Calculated properties

Q: What does HLE17 give for CsZnSb (P6_3/mmc)?
A: The harmonic average of the effective mass of holes over crystal directions is 0.095 m₀.

Q: What does MS-PBEl give for ordered Li0.5Na0.5AgSe (P-3m1)?
A: The harmonic average of the effective mass of holes over crystal directions is 0.151 m₀.

Task: estimate the r²SCAN result for AgZnNO4 (I-4).
Answer: harmonic average of the effective mass of holes over crystal directions 3.145 m₀

Task: estimate the r²SCAN+D3(BJ) result for Be2Zn3SSe4 (R3m).
Answer: harmonic average of the effective mass of holes over crystal directions 0.431 m₀

Q: What does SCAN+rVV10 give for ordered MgBiAs0.5P0.5 (C2)?
A: The harmonic average of the effective mass of holes over crystal directions is 0.156 m₀.

Q: What does r²SCAN+D3(BJ) give for Cu3AgBr4 (P-43m)?
A: The harmonic average of the effective mass of holes over crystal directions is 0.709 m₀.

Task: estimate the r²SCAN result for Rb2PdF2Br2 (Pmm2) (remark: doubtful).
Answer: harmonic average of the effective mass of holes over crystal directions 2.927 m₀

Q: What does rVV10 give for Cs3K2AuSb2 (R-3m)?
A: The harmonic average of the effective mass of holes over crystal directions is 0.935 m₀.

Task: estimate the LDA result for Li2TaBiO6 (R3) (remark: doubtful).
Answer: harmonic average of the effective mass of holes over crystal directions 2.003 m₀

Q: What does LDA give for Rb2Li2ZrTe4 (C222)?
A: The harmonic average of the effective mass of holes over crystal directions is 0.545 m₀.

Task: estimate the r²SCAN result for Sr2MnMgO2Se2 (Cm) (remark: doubtful).
Answer: harmonic average of the effective mass of holes over crystal directions 1.184 m₀

Task: estimate the mTASK result for TlBiCl6 (P312).
Answer: harmonic average of the effective mass of holes over crystal directions 2.868 m₀

Q: What does N12-SX give for Cs4AuCl3 (Pm-3m)?
A: The harmonic average of the effective mass of holes over crystal directions is 0.555 m₀.

Q: What does r²SCAN+D3(BJ) give for CdZn2Te3 (P31m)?
A: The harmonic average of the effective mass of holes over crystal directions is 0.271 m₀.

Q: What does LDA give for ordered Sc0.2Al0.4Ga0.4N (R3m)?
A: The harmonic average of the effective mass of holes over crystal directions is 0.744 m₀.

Task: estimate the HSE06 result for Mg2ZnS2Se (Cmc2_1).
Answer: harmonic average of the effective mass of holes over crystal directions 0.631 m₀, modulus of rigidity (Hill average) 22.62 GPa, Young's modulus (Voigt–Reuss–Hill average) 60.31 GPa, Voigt-Reuss-Hill Poisson ratio ν_VRH 0.333, aggregate compressional wave velocity V_P 5.392 km s⁻¹ and polycrystalline transverse sound velocity 2.699 km s⁻¹

Task: estimate the r²SCAN+D3(BJ)-ATM result for HfSe2IBr (C2).
Answer: harmonic average of the effective mass of holes over crystal directions 1.847 m₀ and excess enthalpy over a mechanical mixture of C2/m HfSe2I2 and C2/m HfSe2Br2 9.502 meV/atom

Task: estimate the r²SCAN result for Fr4AgAu3S4 (C2/m).
Answer: harmonic average of the effective mass of holes over crystal directions 1.047 m₀, maximum phonon frequency at Γ (simulation cell) 332.3 cm-1 and excess enthalpy over a mechanical mixture of Cmcm FrAgS and Cmcm FrAuS -0.891 meV/atom

Task: estimate the r²SCAN result for Ag2TiF6 (P-31m).
Answer: harmonic average of the effective mass of holes over crystal directions 5.653 m₀

Task: estimate the GGA-PBEsol result for BaPtWO6 (P312).
Answer: harmonic average of the effective mass of holes over crystal directions 1.375 m₀, modulus of rigidity (Hill average) 33.48 GPa, Young's modulus (Voigt–Reuss–Hill average) 90.08 GPa, elastic constant C11 179.3 GPa and elastic constant C12 105.4 GPa

Task: estimate the TASK result for MgCdZn2Te4 (R3m).
Answer: harmonic average of the effective mass of holes over crystal directions 0.348 m₀

Task: estimate the HSE06 result for ordered K0.5Na0.5Mg0.75Zn0.25P (Fmm2).
Answer: harmonic average of the effective mass of holes over crystal directions 0.696 m₀, modulus of rigidity (Hill average) 19.45 GPa, Young's modulus (Voigt–Reuss–Hill average) 48.54 GPa, maximum phonon frequency at Γ (simulation cell) 357.1 cm-1, excess enthalpy over a mechanical mixture of P4mm KNaMg2P2 and P4mm KNaZn2P2 0.235 meV/atom and Voigt-Reuss-Hill Poisson ratio ν_VRH 0.248

Task: estimate the GGA-PBEsol result for ordered ZnSnSe1.5Te0.5 (Cm) (remark: doubtful: the gap is so narrow that the bands may be inverted).
Answer: harmonic average of the effective mass of holes over crystal directions 0.218 m₀

Task: estimate the LDA result for ZnGeTe2 (P3m1).
Answer: harmonic average of the effective mass of holes over crystal directions 0.465 m₀

Q: What does r²SCAN give for Li3Ag2AuAt6 (P31m)?
A: The harmonic average of the effective mass of holes over crystal directions is 0.394 m₀ and the excess enthalpy over a mechanical mixture of P3m1 LiAgAt2 and P3m1 LiAuAt2 is 2.310 meV/atom.

Task: estimate the GLLB-SC result for ordered PbCdS0.5Se1.5 (Pm).
Answer: harmonic average of the effective mass of holes over crystal directions 0.526 m₀

Q: What does r²SCAN give for Lu4N2O3 (C2/m)?
A: The harmonic average of the effective mass of holes over crystal directions is 2.296 m₀.

Q: What does r²SCAN give for FrInTe2 (P6_3/mmc)?
A: The harmonic average of the effective mass of holes over crystal directions is 0.511 m₀.

Q: What does GGA-PBEsol give for LiNbO3-type MgTiO3 (R3c)?
A: The harmonic average of the effective mass of holes over crystal directions is 1.872 m₀, the modulus of rigidity (Hill average) is 84.05 GPa, the Young's modulus (Voigt–Reuss–Hill average) is 216.6 GPa, the elastic constant C11 is 318.5 GPa and the elastic constant C12 is 128.3 GPa.

Task: estimate the MVS result for ordered Mg0.4Hg0.2Zn0.4Se (R3m).
Answer: harmonic average of the effective mass of holes over crystal directions 0.479 m₀

Q: What does r²SCAN-L give for Rb2CsTcO4 (I-4) (remark: doubtful)?
A: The harmonic average of the effective mass of holes over crystal directions is 5.255 m₀.

Task: estimate the rev-vdW-DF2 result for AuAlS2 (R-3m).
Answer: harmonic average of the effective mass of holes over crystal directions 0.627 m₀, modulus of rigidity (Hill average) 29.83 GPa, Young's modulus (Voigt–Reuss–Hill average) 79.85 GPa, elastic constant C11 113.5 GPa and elastic constant C12 36.30 GPa